Calculations on MgB2GeN4 (I-42m) (-2.4% uniaxial strain along [100]) with GW (G0W0@HSE06) yield a computed smallest direct gap of 4.886 eV.

With DFT (PBEsol), we obtain for B5As2P3 (#160) a ΔH_f of -0.26 eV per atom.

With DFT (r2SCAN), we obtain for HfMnCu3Zn (#160) (remark: not the ground state; doubtful: the cell and its end members may not have kept one structure) an E_mix (ref. HfCu4Zn and HfMn4Zn, both F-43m) of 17.90 meV atom⁻¹.

With DFT (r2SCAN), we obtain for Zn3PI3 (Pm) (-3.6% uniaxial strain along [100]) (remark: without LO-TO splitting) an ω_max(Γ) of 384 cm^-1.

In the lab, Bi2GeO5 (orthorhombic, Cmc21) shows an optical gap of 3.35 eV (powder, nanostructure, from absorption edge near 370 nm, nanosheet microflowers, UV-vis diffuse reflectance). Calculations on Bi2GeO5 (#36) with hybrid DFT (HSE06) yield a computed bandgap of 3.76 eV.

Calculations on Zr2CoSi2 (C2/m) (-3% uniaxial strain along [100]) with GAM yield an atomic volume of 15.0 Å3/atom.

With DFT (PBEsol), we obtain for Y2ScCu (#99) an atomic volume of 23.7 Å3/atom.

With r2SCAN+SOC, we obtain for Be3MgS3Se (#156) a harmonic mean of the directional hole effective masses of 0.577 m_0.

Calculations on YNbS4 (#15) with DFT (PBEsol) (remark: doubtful: the gap is so narrow that the bands may be crossed or inverted) yield a computed bandgap of 0.12 eV.

With r2SCAN+D3(BJ), we obtain for AgAuBr2Cl2 (#2) ((001)-plane biaxial strain: -3%) an atomic volume of 25.3 Å3/atom.

With DFT (PBEsol), we obtain for RbCs2K2F5 (#12) a ΔH_f of -2.67 eV per atom.

With PET-OMat-S (machine-learned potential), we obtain for NbRh (#10) (at 6 GPa) (remark: without LO-TO splitting) an ω_max(Γ) of 221 cm^-1.

With DFT (PBEsol), we obtain for Cu2Sb-type MnGeAl (#129) a ΔH_f of -0.07 eV per atom.

With PET-OMat-S (machine-learned potential), we obtain for TaTiSi (#139) a K_0 of 168 GPa.

Calculations on TlAt (#225) with PBEsol+SOC (remark: without LO-TO splitting) yield an ω_max(Γ) of 44 cm^-1.

Calculations on BaMgC2N4 (P2/m) with DFT (r2SCAN) (remark: doubtful: the cell and its end members may not have kept one structure) yield an E_mix (ref. MgCN2 and BaCN2, both R-3m) of 104.9 meV atom⁻¹.